DFT results

ωB97M-V//r2SCAN+rVV10 with a CCSD(T) cluster correction predicts that the etch step (*Si)3SiH + HF(g) + HF(g) → (*Si)3SiF + HF(g) + H2(g) (HF replacing H, with a second HF as the proton's relay) on Si(111), with one H on each top Si atom (1.15 nm² cell) (remark: r2SCAN+rVV10 missed its lab check on barriers) has an activation barrier (from the adsorbed state) of 1.76 eV, a transition-state energy (relative to the separated reactants) of 1.34 eV and a reverse barrier (from the adsorbed products) of 2.55 eV.
r2SCAN-D4//ωB97X-D3(BJ) gives ion-pair production in the gas phase (e + BOI → I⁺ + BO⁻ + e) (remark: not checked against measurements) a thermochemical threshold energy at 0 K of 11.61 eV.
r2SCAN+rVV10 predicts that the reaction Hf(NMe2)4 → C8H23HfN4* + H* (by C-H scission; Hf(NMe2)4 = tetrakis(dimethylamido)hafnium) at a full inhibitor layer of p-toluidine (bound by toluidine → C7H8N* + ½ H2; 2.0 per nm²) on bare W(110) surface (lateral cell area: 1.48 nm²) (remark: not checked against measurements; the inhibitors move aside, over an unknown barrier) has a reaction energy (from the separated reactants to the adsorbed products) of 0.24 eV.
transition-state theory on rev-vdW-DF2//r2SCAN+rVV10 (no better than guessing on published processes) predicts that the initial uptake of tetrakis(dimethylamido)hafnium after the inhibitor hexafluoroacetylacetone (enol) (100 Pa; a layer with a one-molecule gap in each cell wherever it stays) on clean W(110) vs. a-Si₃N₄ bearing 4.3 NH₂/nm² and 4.3 NH/nm² (precursor partial pressure 10 Pa) (remark: this method missed its lab check on sticking probabilities; first steps on ideal surfaces, not a film's selectivity; one patch of a glass that a learned potential made; the slab has a lower form; this approach missed its lab check on selectivity; uptake on Si3N4 may be too low; uptake on W(110) may be too high) has a log10 of the uptake rate on W(110) over that on Si3N4 (150 °C) of 3.1, a log10 of the uptake rate on W(110) over that on Si3N4 (250 °C) of 2.1 and a log10 of the uptake rate on W(110) over that on Si3N4 (350 °C) of 1.4.
HSE06 gives ZrO₂ (tetragonal, P42/nmc) with [Si] = 12.5% of cation sites and the dopants filling consecutive cation planes normal to the FE-phase a axis one by one (Zr₂₈Si₄O₆₄ supercell, cell shape and volume relaxed to zero stress) (remark: not checked against measurements; the tetragonal cell is distorted, and is tetragonal only on average) a computed band gap (counting any defect levels) of 5.55 eV.
transition-state theory on ωB97M-V//r2SCAN+rVV10 gives the reaction H* + H* → H2(g) (recombinative desorption) at two bonded surface atoms (Al-H and N-H) on otherwise adsorbate-free AlN(10-10) surface (1.23 nm² slab cell) (remark: r2SCAN+rVV10 missed its lab check on barriers) a log10 of the rate constant of crossing the barrier in s⁻¹ (1100 °C) of 6.0, a log10 of the rate constant of crossing the barrier in s⁻¹ (1350 °C) of 7.1 and a log10 of the rate constant of crossing the barrier in s⁻¹ (1600 °C) of 8.0.
LDA on r2SCAN+rVV10 geometries predicts that a shorted capacitor of wurtzite Al0.67Sc0.33N (0001) between Pt(111) electrodes (8 cation planes thick, ordered alloy with zigzag chains of the rarer cation, fcc Pt strained to fit the film, abrupt single-domain model, with Mg in place of all the outermost cations at its top interface, polarized away from the top interface) (remark: not checked against measurements) has a shift of the top interface's electron barrier from the stoichiometric interface's of 0.23 eV.
PBEsol gives hcp Mg [P63/mmc] a lattice constant a of 3.1754 Å and a lattice constant c of 5.1572 Å. Experiment gives Mg (P63/mmc) a = 3.209, c = 5.21 Å (298 K).
PBE0-D3(BJ)//ωB97X-D3(BJ) predicts that Cl-atom loss on electron ionization of gaseous TiFCl₃ (products: TiFCl₂⁺ + Cl + 2 e⁻) (remark: not checked against measurements) has a thermochemical threshold energy at 0 K of 12.95 eV.
PBE0-D3(BJ)//ωB97X-D3(BJ) gives the formation of the AsCl⁺/Br⁻ ion pair in electron collisions with free AsClBr molecules (remark: not checked against measurements) a thermochemical threshold energy at 0 K of 8.43 eV.
PBEsol ΔSCF on r2SCAN+rVV10 geometries predicts that a surface Ni atom (bonded to 6 Al and 4 Ni, and to Si of the adsorbate; 0.2 Å below the adsorbate-free surface's top heavy atom) beside intact adsorbed Si(OEt)4 on bare NiAl(110) (coverage 1.08 per nm²) (remark: its lab check passed, but had no case like this; partly dissociated, with a bond stretched by over 18%) has a core-level Ni 2p3/2 binding energy (from the Fermi level, calibrated to one measured line) of 853.25 eV and a core-level Ni 2p3/2 binding-energy shift (relative to the substrate's own line) of 0.38 eV.
rev-vdW-DF2 predicts that the reaction Rh(acac)(CO)2* + H* → Rh(CO)2* + Hacac* on Rh(211) (Hacac: acetylacetone (enol), acac: acetylacetonate) (remark: this method missed its lab check) has an activation barrier from the separately adsorbed reactants of 0.82 eV.